{"compound": "4H-SiC", "space_group": "P63mc", "system": "interstitial O next to interstitial O, 4H polytype, charge +1, spin 1/2, about Cs symmetry", "method": "PBEsol on HSE06 geometries", "remark": "this charge is never the stable one", "total carbon spin population [electrons]": 0.81, "total oxygen spin population [electrons]": 0.08, "total silicon spin population [electrons]": 0.11}